Computed values

Crystal	Symmetry	Case	Method	Remark	Result
non-crystalline In–Ga–Zn oxide with [In]:[Ga]:[Zn] = 2:1:1	-	In atom (neighbours O at 2.10, 2.12, 2.12, 2.23, 2.42 and 2.52 Å; nearest metal Zn at 3.27 Å; 3.18 Å from the defect) at interstitial H (charge +1; as a hydroxyl; nearest metals Zn at 2.5 Å, In at 2.7 Å, In at 2.8 Å, In at 3.2 Å and In at 3.2 Å)	r2SCAN ΔSCF	not checked against measurements; a learned potential made the glass; without the cell's charged background, about 0.2 eV higher per unit of positive charge	XPS chemical shift ΔE_b of the In 3d level relative to its mean in the defect-free film 0.00 eV
non-crystalline In–Ga–Zn oxide with [In]:[Ga]:[Zn] = 4:2:3	-	In atom (with a share of the trapped electrons; neighbours O at 2.18, 2.19, 2.20 and 2.30 Å; nearest metal In at 3.03 Å; 1.41 Å from the defect) at an O vacancy holding one H (charge -1; as H on metal; the missing O was bonded to 1 In, 1 Ga and 2 Zn; nearest metals In at 1.4 Å, In at 2.1 Å, In at 2.1 Å, Zn at 3.0 Å and Ga at 3.4 Å)	LAK ΔSCF on r2SCAN geometries	not checked against measurements; a learned potential made the glass; metals trap two of the electrons, and in HSE06 such forms are almost never as stable as charge +1; without the cell's charged background, about 0.2 eV higher per unit of positive charge	XPS chemical shift ΔE_b of the In 3d level relative to its mean in the defect-free film -0.41 eV
amorphous In-Zn mixed oxide with a molar In-to-Zn ratio of 1:1	-	In atom (with a share of the trapped electrons; neighbours O at 2.06, 2.15 and 2.17 Å; nearest metal In at 2.78 Å; 2.25 Å from the defect) at interstitial H (charge -1; as a hydroxyl; nearest metals In at 2.3 Å, In at 2.7 Å, Zn at 2.8 Å, In at 2.8 Å and Zn at 3.0 Å)	HSE06 ΔSCF on r2SCAN geometries	not checked against measurements; a learned potential made the glass; it may ionize in a larger cell; metals trap two of the electrons, and in HSE06 such forms are almost never as stable as charge +1; includes a lasting rearrangement of the glass; without the cell's charged background, about 0.2 eV higher per unit of positive charge	XPS chemical shift ΔE_b of the In 3d level relative to its mean in the defect-free film -0.23 eV
amorphous In-Ga-Zn oxide (In:Ga:Zn = 3:1:2)	-	In atom (neighbours O at 2.05, 2.12, 2.18, 2.23, 2.27 and 2.35 Å; nearest metal Zn at 3.07 Å), defect-free, quenched sample 6	HSE06 ΔSCF on r2SCAN geometries	not checked against measurements; a learned potential made the glass	XPS chemical shift ΔE_b of the In 3d level relative to its mean in the defect-free film -0.10 eV
bixbyite In2O3	Ia-3	vacancy of O next to interstitial H, charge +1, atom: In with 5 O at 2.10 to 2.18 Å, 2.4 Å from the defect	PBEsol ΔSCF on r2SCAN geometries	such values missed their lab check, which had only other elements; the H fills the vacancy	ΔE_B(In 3d) relative to the same site in the perfect lattice 0.59 eV; ΔE_B(In 3d) relative to the perfect-crystal In site average 0.60 eV
amorphous InGaZnO4	-	In atom (with a share of the trapped electrons; neighbours O at 2.08, 2.18, 2.21 and 2.27 Å; nearest metal Zn at 3.02 Å; 1.75 Å from the defect) at an O vacancy (charge 0; the missing O was bonded to 3 In; nearest metals In at 1.7 Å, In at 1.8 Å, In at 2.1 Å, Zn at 3.1 Å and In at 3.2 Å)	r2SCAN ΔSCF	not checked against measurements; a learned potential made the glass	XPS chemical shift ΔE_b of the In 3d level relative to its mean in the defect-free film -0.39 eV
non-crystalline In–Ga–Zn oxide with [In]:[Ga]:[Zn] = 4:1:1	-	In atom (neighbours O at 2.01, 2.11, 2.12, 2.20 and 2.25 Å; nearest metal In at 3.16 Å), defect-free, melt-quenched sample 1	LAK ΔSCF on r2SCAN geometries	not checked against measurements; a learned potential made the glass	XPS chemical shift ΔE_b of the In 3d level relative to its mean in the defect-free film 0.14 eV
amorphous In-Zn mixed oxide with a molar In-to-Zn ratio of 1:5	-	In atom (with a share of the trapped electrons; neighbours O at 2.13, 2.14, 2.14 and 2.21 Å; nearest metal Zn at 2.66 Å; 2.18 Å from the defect) at an O vacancy (charge 0; the missing O was bonded to 1 In and 3 Zn; nearest metals Zn at 1.6 Å, Zn at 1.7 Å, In at 2.2 Å, Zn at 2.6 Å and Zn at 3.1 Å)	r2SCAN ΔSCF	not checked against measurements; a learned potential made the glass	XPS chemical shift ΔE_b of the In 3d level relative to its mean in the defect-free film -0.30 eV
non-crystalline In–Ga–Zn oxide with [In]:[Ga]:[Zn] = 3:2:1	-	In atom (neighbours O at 2.08, 2.16, 2.18, 2.18 and 2.28 Å; H at 1.94 Å; nearest metal Ga at 3.09 Å; 1.94 Å from the defect) at an O vacancy holding one H (charge -1; as H on metal; the missing O was bonded to 3 In and 1 Ga; nearest metals Ga at 2.0 Å, In at 2.3 Å, In at 2.3 Å, In at 2.8 Å and Zn at 3.5 Å)	LAK ΔSCF on r2SCAN geometries	not checked against measurements; a learned potential made the glass; it may ionize in a larger cell; metals trap two of the electrons, and in HSE06 such forms are almost never as stable as charge +1; includes a lasting rearrangement of the glass; without the cell's charged background, about 0.2 eV higher per unit of positive charge	XPS chemical shift ΔE_b of the In 3d level relative to its mean in the defect-free film -0.21 eV
non-crystalline In–Ga–Zn oxide with [In]:[Ga]:[Zn] = 5:1:6	-	In atom (with a share of the trapped electrons; neighbours O at 2.20, 2.21, 2.22, 2.30 and 2.45 Å; nearest metal Ga at 2.71 Å; 1.98 Å from the defect) at an O vacancy (charge 0; the missing O was bonded to 1 In, 1 Ga and 2 Zn; nearest metals Ga at 1.5 Å, In at 2.0 Å, Zn at 2.1 Å, Zn at 2.8 Å and Zn at 2.9 Å)	r2SCAN ΔSCF	not checked against measurements; a learned potential made the glass	XPS chemical shift ΔE_b of the In 3d level relative to its mean in the defect-free film -0.25 eV
amorphous In-Ga mixed oxide with a molar In-to-Ga ratio of 2:1	-	In atom (neighbours O at 2.07, 2.13, 2.19, 2.20 and 2.25 Å; H at 1.85 Å; nearest metal In at 3.13 Å; 1.85 Å from the defect) at interstitial H (charge -1; as H on metal; nearest metals In at 1.9 Å, Ga at 2.4 Å, In at 2.6 Å, Ga at 2.9 Å and In at 3.0 Å)	LAK ΔSCF on r2SCAN geometries	not checked against measurements; a learned potential made the glass; usually not the lowest form at this charge; without the cell's charged background, about 0.2 eV higher per unit of positive charge	XPS chemical shift ΔE_b of the In 3d level relative to its mean in the defect-free film -0.70 eV
amorphous In-Ga mixed oxide with a molar In-to-Ga ratio of 3:1	-	In atom (with a share of the trapped electrons; neighbours O at 2.15, 2.15, 2.16, 2.30 and 2.44 Å; nearest metal In at 3.12 Å; 4.74 Å from the defect) at interstitial H (charge -1; as a hydroxyl; nearest metals In at 2.6 Å, In at 2.6 Å, In at 3.2 Å, Ga at 3.2 Å and In at 3.3 Å)	r2SCAN ΔSCF	not checked against measurements; a learned potential made the glass; it may ionize in a larger cell; metals trap two of the electrons, and in HSE06 such forms are almost never as stable as charge +1; without the cell's charged background, about 0.2 eV higher per unit of positive charge	XPS chemical shift ΔE_b of the In 3d level relative to its mean in the defect-free film -0.41 eV
amorphous In-Zn mixed oxide with a molar In-to-Zn ratio of 5:1	-	In atom (neighbours O at 2.01, 2.14, 2.19 and 2.25 Å; H at 1.83 Å; nearest metal In at 3.22 Å; 1.83 Å from the defect) at an O vacancy holding one H (charge +1; as H on metal; the missing O was bonded to 3 In and 1 Zn; nearest metals In at 2.0 Å, Zn at 2.5 Å, In at 2.6 Å, In at 2.8 Å and In at 3.0 Å)	r2SCAN ΔSCF	not checked against measurements; a learned potential made the glass; without the cell's charged background, about 0.2 eV higher per unit of positive charge	XPS chemical shift ΔE_b of the In 3d level relative to its mean in the defect-free film 0.43 eV
amorphous In-Zn mixed oxide with a molar In-to-Zn ratio of 2:1	-	In atom (with a share of the trapped electrons; neighbours O at 2.14, 2.23, 2.23, 2.26 and 2.48 Å; nearest metal Zn at 3.07 Å; 3.73 Å from the defect) at interstitial H (charge -1; as a hydroxyl; nearest metals Zn at 2.6 Å, In at 2.7 Å, In at 2.8 Å, Zn at 2.9 Å and In at 3.1 Å)	r2SCAN ΔSCF	not checked against measurements; a learned potential made the glass; it may ionize in a larger cell; metals trap two of the electrons, and in HSE06 such forms are almost never as stable as charge +1; without the cell's charged background, about 0.2 eV higher per unit of positive charge	XPS chemical shift ΔE_b of the In 3d level relative to its mean in the defect-free film -0.27 eV
a-HfO2/a-InGa3Zn2O8 stack	-	In atom (bonded to 5 O at 2.04 to 2.19 Å; 3.1 Å from the defect's centre; 3.4 Å into the amorphous InGa3Zn2O8 from the interface) at C on O's site with added H (charge +4; spin moment 1 μB; 1.0 Å into the amorphous InGa3Zn2O8 from the interface) in a stack	r2SCAN ΔSCF on HSE06 geometries	atoms' shifts narrowly missed their lab check; one small model of the interface; the mean of any spin-split line; includes a wider rearrangement of the stack; atoms move off their sites; a lower structure may be missing	ΔE_B(In 3d) referenced to the average line position inside the a-InGa3Zn2O8 layer without the defect 0.56 eV
non-crystalline In–Ga–Zn oxide with [In]:[Ga]:[Zn] = 2:2:1	-	In atom (with a share of the trapped electrons; neighbours O at 2.11, 2.13 and 2.18 Å; nearest metal In at 2.87 Å; 6.32 Å from the defect) at interstitial H (charge -1; as a hydroxyl; nearest metals Ga at 2.6 Å, In at 2.6 Å, Ga at 2.6 Å, In at 2.7 Å and Ga at 3.1 Å)	LAK ΔSCF on r2SCAN geometries	not checked against measurements; a learned potential made the glass; it may ionize in a larger cell; metals trap two of the electrons, and in HSE06 such forms are almost never as stable as charge +1; without the cell's charged background, about 0.2 eV higher per unit of positive charge	XPS chemical shift ΔE_b of the In 3d level relative to its mean in the defect-free film -0.70 eV